{"compound": "Nb₂N (diniobium nitride)", "space_group": "P-31m", "system": "Pt interstitial defect", "method": "PBEsol on r2SCAN geometries", "remark": "not checked against measurements; a lower, disordered structure isn't counted", "solution energy (against bulk Pt) [eV]": 5.71}
{"compound": "Si0.5Ge0.5(100)-(2×1), with one H on each dimer atom", "system": "etch step (*Ge)2(*SiH)Ge• + CHF3(g) → (*Ge)2(*SiH)GeF + CHF2(g) (the dangling bond taking F from CHF3), 1.22 nm² cell", "method": "HSE06-D3(BJ)//r2SCAN+rVV10", "remark": "its k-points omit Γ, so the gap may be too wide; one random arrangement of the alloy", "calculated gap of the thin slab with its surface states (before the step) [eV]": 1.24, "highest occupied level of the slab (before the step, relative to vacuum) [eV]": -5.15, "lowest unoccupied level of the slab (before the step, relative to vacuum) [eV]": -3.92, "calculated gap of the thin slab with its surface states (at the transition state) [eV]": 1.04, "calculated gap of the thin slab with its surface states (after the step, with any gaseous product gone) [eV]": 2.04, "highest occupied level of the slab (after the step, with any gaseous product gone, relative to vacuum) [eV]": -5.60}
{"compound": "α-aluminum oxide", "space_group": "R-3c", "system": "C–C complex (C(Al)–C(Al)), charge +3, spin 1/2, about C1 symmetry, nucleus: Al with 6 O at 1.81 to 2.19 Å, 1.9 Å from the atom with the most spin", "method": "HSE", "remark": "the isotropic part lacks core polarization", "isotropic ²⁷Al hyperfine coupling a [MHz]": -17.9, "axial ²⁷Al hyperfine coupling b (A∥ = a + 2b) [MHz]": 1.12}
{"compound": "atomic B on the Si/Ti-terminated C54-TiSi2(131) surface", "system": "a < b < c setting, B coverage 1.4 nm⁻², lowest-energy site", "method": "rev-vdW-DF2", "vibrational frequency of B in the fixed host (lowest of three modes) [cm⁻¹]": 314, "vibrational frequency of B in the fixed host (middle of three modes) [cm⁻¹]": 485, "vibrational frequency of B in the fixed host (highest of three modes) [cm⁻¹]": 591}
{"compound": "C on O's site with added H near the interface of amorphous HfO2 on amorphous InGaZnO4", "system": "1.0 Å into the amorphous InGaZnO4 from interface 2", "method": "r²SCAN", "remark": "one site in one model; one charge is only metastable; the glass itself may hold the carrier; the passivant doesn't stay bonded at the defect; includes a wider rearrangement of the stack; the same calculation in HSE06 missed its lab check", "transition level above valence band of amorphous InGaZnO4 (+4/+3) [eV]": 1.66}
{"compound": "SiO₂ on the polar planes of SiC (4H polytype, model 4)", "system": "added F atom (bonded to 1 H at 0.94 Å; 2.2 Å into the amorphous SiO2 from the interface at the Si face (0001) of 4H-SiC) at a regular C-C bond with added 2 F (charge +1; spin moment 1 μB; 0.1 Å into the 4H-SiC from the interface at the Si face (0001) of 4H-SiC) in a stack", "method": "r2SCAN ΔSCF on HSE06 geometries", "remark": "atoms' shifts narrowly missed their lab check; one small model of the interface; the mean of any spin-split line; the passivant doesn't stay bonded at the defect; a bond of the stack has broken; the named bond stays whole, and another breaks", "core-level F 1s binding energy (from the valence band maximum of 4H-SiC, calibrated to one measured line) [eV]": 685.15}
{"compound": "clean (110) facet of GaSb", "system": "etch step *Ga + *SbH2 + HBr(g) → *Ga-Br + SbH3(g) (HBr turning SbH2 into SbH3; once the site has reacted with 2 HBr), A_cell = 1.58 nm²", "method": "rev-vdW-DF2//r2SCAN+rVV10", "remark": "not checked against measurements; a higher saddle may lie on the way; the barrier may be largely the molecule's release from another site; the saddle covers only a later part of the step; the saddle covers only part of the step", "reverse barrier (from the adsorbed products) [eV]": 0.26}
{"compound": "amorphous phase of In-Ga-Zn-O with 5:1:6 cation stoichiometry", "system": "O atom (bonded to 2 In and 2 Zn at 1.95 to 2.16 Å), defect-free, melt-quenched sample 6", "method": "r2SCAN with semicore states", "remark": "such values missed their lab check; a learned potential made the glass", "quadrupole coupling C_Q of ¹⁷O [MHz]": 1.84}
{"compound": "ferroelectric orthorhombic hafnia", "system": "N–H complex (N(O)–Hᵢ), q = +1, S = 1/2, 3-fold coordinated O site with a mean Hf–O distance of 2.10 Å, approximate C1 symmetry", "method": "HSE", "remark": "this charge is never the stable one; the electron may be partly the host's own", "net spin on all the H atoms [electrons]": 0.03, "net spin on all the Hf atoms [electrons]": 0.01, "net spin on all the N atoms [electrons]": 0.63, "net spin on all the O atoms [electrons]": 0.33}
{"compound": "interstitial W impurity in hydrogenated silicon carbonitride dielectric (amorphous SiCN:H, [H] = 21 at.%)", "system": "q = +2, midgap Fermi level, mean over the most stable site in each supercell", "method": "PBEsol on r2SCAN geometries", "remark": "not checked against measurements; the glass is a bond-switching model; the guest binds to a flaw of the glass in some cells; the glass settled further in some cells", "solution energy (against bulk W) [eV]": 2.96, "solution energy (against a free W atom) [eV]": -6.18}
{"compound": "TiN (titanium mononitride)", "space_group": "Fm-3m", "system": "ordered substitutional alloy with V occupying 1/8 of the Ti sites, neutral Ti7VN8 cell of symmetry Fm-3m, in tension along [100], other stresses relaxed", "method": "r²SCAN", "shortest V-N distance (among the unstrained crystal's neighbours, at the highest stress) [Å]": 2.08, "longest V-N distance (among the unstrained crystal's neighbours, at the highest stress) [Å]": 2.46, "shortest Ti-N distance (among the unstrained crystal's neighbours, at the highest stress) [Å]": 2.06, "longest Ti-N distance (among the unstrained crystal's neighbours, at the highest stress) [Å]": 2.43}
{"compound": "transition state of the gas-phase abstraction Cu(Me-amd) + OH → Cu(CH3NC(CH2)NCH3) + H2O", "system": "doublet path; Me-amd: N,N'-dimethylacetamidinate", "method": "ωB97X-D3(BJ)", "magnitude of the imaginary frequency [cm-1]": 1071, "Cu-O distance (additional bond between the two reactants) [Å]": 2.03, "Cu-O Mayer bond order (additional bond between the two reactants)": 0.43, "total Hirshfeld charge on the first reactant's atoms [e]": 0.21, "net spin population on the first reactant's atoms": 1.00}
{"compound": "C (carbon)", "space_group": "Fd-3m", "system": "Pd on a lattice site, charge -2, spin 1, about C3v symmetry, nucleus: C with 4 C at 1.54 to 1.57 Å, 2.91 Å from the atom with the most spin, mean of 6 alike", "method": "r2SCAN on HSE06 geometries", "net spin on the atom (in its Voronoi cell) [electrons]": 0.012}
{"compound": "half a monolayer of O in threefold-hollow sites on Mo(110), 2×1", "system": "band of the symmetric Mo-O stretch of OH bonded to three Mo (one mode per cell) at the reacting site after the step H2O → OH* + H* (H2O dissociates at a bond to H), 1.1 nm² per periodic cell", "method": "r2SCAN+rVV10", "remark": "the product may have lower forms", "mean length of the stretching bonds [Å]": 2.138, "Cartesian force constant between the bond's two atoms (along the bond) [eV/Å²]": 8.4}
{"compound": "atomic O on Si-terminated TaSi₂(10-12) with 5.9 O per nm² preadsorbed", "system": "slab cell with a surface area of 1.53 nm²", "method": "optB88-vdW//rev-vdW-DF2", "remark": "the same calculation in rev-vdW-DF2 missed its lab check on clean surfaces; the surface itself rearranges", "formation energy (against H2O(g) and H2(g)) [eV]": -1.89, "change in adsorption energy from the clean surface (positive if weaker) [eV]": -0.24}
{"compound": "Pd segregant at the Σ11 (113)[1-10] STGB in fcc Rh", "system": "site of lowest segregation energy, one solute atom per 0.84 nm²", "method": "r²SCAN", "shortest Pd-Rh distance from the solute [Å]": 2.71, "Bader charge of the Pd solute [e]": -0.10, "Voronoi volume of the Pd solute [Å³]": 14.9}
{"compound": "amorphous phase of In-Ga-Zn-O with 4:1:1 cation stoichiometry", "system": "O atom (neighbours Ga at 1.86 Å (which has 4 O), Zn at 1.96 Å (4 O), In at 2.07 Å (5 O)), defect-free, melt-quenched sample 7", "method": "HSE06 ΔSCF on r2SCAN geometries", "remark": "not checked against measurements; a learned potential made the glass", "core-level O 1s binding-energy shift (relative to its element's mean in the defect-free film) [eV]": 0.36}
{"compound": "underdense amorphous InGaZnO₄ of density 5.24 g/cm³", "system": "In atom (bonded to 6 O; to 5 O without the defect; 2.60 Å from the defect) at interstitial H (charge +1; as a hydroxyl; nearest metals Ga at 2.4 Å, In at 2.6 Å, Zn at 2.7 Å, Ga at 2.9 Å and Zn at 3.4 Å)", "method": "r²SCAN", "remark": "such values missed their lab check, which had only other elements; a learned potential made the glass; the sign means little, as η is near 1", "quadrupole coupling C_Q of ¹¹⁵In [MHz]": 244, "field-gradient asymmetry η": 0.98}
{"compound": "reaction Ir(EtCp)(cod)* → Ir(cyclo[CH2CH2CHCHCH2CHCHCH])(EtCp)* + H* on Ir(100)", "system": "cod: 1,5-cyclooctadiene", "method": "harmonic transition-state theory on optB88-vdW//rev-vdW-DF2", "remark": "the same calculation in rev-vdW-DF2 missed its lab check on barriers", "log10 of the forward rate constant in s⁻¹ (200 °C)": 8.2, "log10 of the forward rate constant in s⁻¹ (300 °C)": 9.0, "log10 of the forward rate constant in s⁻¹ (400 °C)": 9.6, "log10 of the reaction probability per collision from the gas (300 °C)": 0.0}
{"compound": "the reaction CoCp2* → Co(cyclo[CCHCHCHCH])(Cp)* + H* on Co/Si-terminated CoSi(100) precovered with 2.6 N(CH3)2 per nm²", "system": "1.56 nm² cell", "method": "optB88-vdW//rev-vdW-DF2", "remark": "the same calculation in rev-vdW-DF2 missed its lab check on clean surfaces' barriers", "activation barrier from the adsorbed reactant [eV]": 0.39, "energy of the transition state less that on the clean surface, both relative to the gas [eV]": 0.46}
{"compound": "SiH₂I₂* → SiHI₂* + H* over Si-terminated Mo₃Si(110) in the presence of 3.7 N(CH₃)₂ per nm²", "system": "slab cell with a surface area of 1.35 nm²", "method": "optB88-vdW//rev-vdW-DF2", "remark": "the same calculation in rev-vdW-DF2 missed its lab check on clean surfaces' barriers; the layer rearranges into a higher form than its reference, and a lower one may exist; the search may have missed a lower arrangement of the layer; any barrier to entering the layer is left out", "energy of the transition state relative to the gas-phase reactant [eV]": -1.00}
{"compound": "the reaction CH3C(CH2)OH* → CH3C(CH)OH* + H* on Al-terminated NiAl(100)", "method": "RPBE//rev-vdW-DF2", "remark": "not checked against measurements", "reaction energy (each species adsorbed separately) [eV]": 0.29}
{"compound": "adsorbate-free wurtzite-structure ZnO(10-10)", "system": "ordered monolayer of the thiol C11H24OS (R-SH → RS* + H*, R = 11-hydroxyundecyl, H* on a surface anion), coverage 3.98 molecules nm⁻², 2 per surface cell", "method": "rev-vdW-DF2", "remark": "not checked against measurements", "reaction energy per molecule (from the uncoated surface and the gas, negative if favourable) [eV]": -2.76, "reaction energy per area (from the uncoated surface and the gas, negative if favourable) [eV/nm²]": -11.0}
{"compound": "hydroxylated (0001) slab of hexagonal La₂O₃ (OH coverage: 10.0 nm⁻²)", "system": "Si atom (in SiH2; bonded to 2 H, and to 2 O of the surface) of reacted SiH2Cl2 (split into SiH2 (on O) and 2 × Cl (on La)), θ = 0.83 nm⁻²", "method": "PBEsol ΔSCF on r2SCAN+rVV10 geometries", "remark": "its lab check passed, but had no case like this; one of several forms of this termination; the surface is metastable, as it has a lower form; other products may be lower; a little less sure, as it converged slowly", "core-level Si 2p3/2 binding energy (from the vacuum level of the adsorbate-free surface, calibrated to one measured line) [eV]": 106.07}
{"compound": "amorphous In-Zn oxide (In:Zn = 5:1)", "system": "In atom (bonded to 6 O; 3.46 Å from the defect) at an O vacancy with one H 2.3 Å away (charge -1; as H on metal; the missing O was bonded to 1 In and 2 Zn; the metals nearest to the vacant site are Zn at 1.5 Å, Zn at 1.6 Å, In at 1.8 Å, In at 3.0 Å and In at 3.7 Å)", "method": "r²SCAN", "remark": "such values missed their lab check, which had only other elements; a learned potential made the glass; it may ionize in a larger cell; metals trap two of the electrons, and in HSE06 such forms are almost never as stable as charge +1", "quadrupole coupling C_Q of ¹¹⁵In [MHz]": -275, "field-gradient asymmetry η": 0.43}
{"compound": "substitutional N on the Si sublattice with added H, close to the interface of SiO₂ on Si(001) (model 3)", "system": "distance from interface 1 into the Si: 3.9 Å", "method": "r²SCAN", "remark": "one site in one model; not checked against measurements", "binding energy (positive if bound) relative to a free H atom (charge 0 before and after) [eV]": 3.27, "binding energy (positive if bound) relative to a free H atom (Fermi level at the VBM of Si) [eV]": 3.27, "binding energy (positive if bound) relative to a free H atom (Fermi level at mid-gap of Si) [eV]": 3.27, "binding energy (positive if bound) relative to a free H atom (Fermi level at the CBM of Si) [eV]": 2.95}
{"compound": "NbSi2", "space_group": "P6222", "system": "Ag migration by the vacancy mechanism, on Nb's site, paired with a vacancy of Nb", "method": "r²SCAN", "remark": "not checked against measurements; an upper bound; activation energies built on it missed their lab check", "migration barrier (in all three dimensions) [eV]": 4.75, "top of the highest hop in which the guest moves (above the lowest guest-vacancy pair) [eV]": 3.19}
{"compound": "GaN (gallium(III) nitride)", "system": "F–Mn complex (F(N)–Mn(Ga)), energetically preferred configuration in each charge state", "method": "HSE", "remark": "not checked against measurements", "relaxation volume (charge -1, Fermi level at the valence band top) [Å³]": 8.6, "relaxation volume (charge -1, Fermi level at the conduction band bottom) [Å³]": 2.5, "slope of the formation energy with tensile biaxial strain in the (001) plane (charge -1, Fermi level at the valence band top) [meV/%]": -47, "slope of the formation energy with tensile strain under uniaxial stress along [100] (charge -1, Fermi level at the valence band top, minimum over orientations) [meV/%]": -33, "slope of the formation energy with tensile strain under uniaxial stress along [100] (charge -1, Fermi level at the valence band top, maximum over orientations) [meV/%]": 15}
{"compound": "a-SiO₂ functionalized with OH at 4.1 groups/nm²", "system": "Mo atom (in Cl3Mo; bonded to 3 Cl, and to 2 O of the surface) of the adsorbed product of the step O-H* + O-MoCl4* → (O)2MoCl3* + HCl (earlier: MoCl5 binds at O-H and loses Cl as HCl), θ = 0.69 nm⁻²", "method": "r2SCAN ΔSCF on r2SCAN+rVV10 geometries", "remark": "not checked against measurements; one small patch, and a learned potential made the glass; the surface is metastable, as it has a lower form; the product may have lower forms; less sure, as electrons probably drifted into a level that the hole pulls down; about the mean of a spin-split line; functionals disagree widely; less sure for a transition metal in a compound", "core-level Mo 3d5/2 binding-energy shift (relative to Mo bonded to 6 C in gaseous hexacarbonylmolybdenum) [eV]": 3.86, "final-state (screening) part of the Mo 3d5/2 shift (relative to Mo bonded to 6 C in gaseous hexacarbonylmolybdenum) [eV]": -0.45}
{"compound": "MoP (molybdenum phosphide)", "space_group": "P-6m2", "system": "one C atom captured by the Mo monovacancy", "method": "PBEsol on rescaled r2SCAN geometries", "remark": "not checked against measurements", "log10 of the vacancies per host atom needed to trap half of the C (100 °C)": -22.8, "log10 of the vacancies per host atom needed to trap half of the C (400 °C)": -12.7, "log10 of the vacancies per host atom needed to trap half of the C (800 °C)": -8.1}
{"compound": "the reaction SiH2I2* → SiHI2* + H* on Si-terminated IrSi(011) (axes b < a < c) precovered with 2.5 CH2CHCH2 per nm²", "system": "1.57 nm² cell", "method": "RPBE//rev-vdW-DF2", "energy of the transition state relative to the gas-phase reactant [eV]": 1.12}
{"compound": "COOH on the Hf/N-terminated (100) surface of HfN", "method": "RPBE//rev-vdW-DF2", "remark": "the same calculation in rev-vdW-DF2 missed its lab check", "formation energy (against H2O(g), CH4(g) and H2(g)) [eV]": 1.18}